* CoBr3 (#12): r²SCAN+U+rVV10 number of 3d electrons per cobalt atom in filled states 7.3, DOS-weighted average of E − EF over occupied Co 3d states -3.66 eV, number of 4p electrons per bromine atom in filled states 5.3, DOS-weighted average of E − EF over occupied Br 4p states -2.09 eV
* ZnHoKSe3 (#63): r²SCAN+rVV10 shifted to the HSE06 gap refractive index at 589 nm for light polarized along a 2.51, b-axis refractive index at 589 nm 2.36, refractive index along the c axis at 589 nm 2.51
* Bi4O7 (#2): DFT (r2SCAN) ratio of bulk to shear moduli (K/G) 1.92, longitudinal wave velocity 3.83 km s⁻¹, vt 2.12 km s⁻¹, average acoustic velocity 2.36 km s⁻¹, Debye temperature 281 K, theoretical minimum κL 0.72 W m⁻¹ K⁻¹
* itsiite (CaBa2Si4B2O14): DFT (r2SCAN) DOS effective mass md* of the conduction band 0.55 m_0, electron effective density of states (Nc) at 300 K 1e+19 cm⁻³, energy offset of the second conduction band from the first 0.70 eV, hole density-of-states effective mass 20 m_0, 300 K effective density of valence-band states NV 2.2e+21 cm⁻³, E(VB) − E(VB−1) 0.05 eV
* AgCr2O6 (P-1): r²SCAN+U energy above the ground-state hull 77 meV/atom, mass density 3.80 g/cm3
* Al3Cu2CoZr2Hf (#38): DFT (r2SCAN) average imaginary part of the interband relative permittivity (800–2500 nm) 34
* MgSr2BaSe4 (#63): r²SCAN with spin–orbit coupling spin splitting of the valence band 0.00 meV, spin-splitting coefficient αVB 0.00 eV Å, conduction-band spin splitting Δc 0.00 meV, conduction-band spin-splitting coefficient α 0.00 eV Å
* CaFr2Br2Cl2 (#139): r²SCAN+rVV10 shifted to the HSE06 gap ordinary index no at 589 nm (E ⊥ c) 1.71, refractive index along the c axis at 589 nm 1.73